{"compound": "CsN2", "space_group": "Immm, orthorhombic", "system": "(100) face", "method": "r²SCAN", "workfunction [eV]": 1.07}
{"compound": "ZnY4Se3", "space_group": "I4/mmm, tetragonal", "system": "(100) face", "method": "r²SCAN", "workfunction [eV]": 3.14}
{"compound": "AuY3", "space_group": "Pnma, orthorhombic", "system": "(110) face", "method": "r²SCAN", "workfunction [eV]": 3.38}
{"compound": "BiSnLa", "space_group": "Cmcm, orthorhombic", "system": "(150) face", "method": "r²SCAN", "workfunction [eV]": 3.83}